Calculated properties

We ran HSE06@PBE on the (001) surface of NaSb [P21/c] (5.6 Å film) and found that its ionization potential (IP) is 3.9 eV.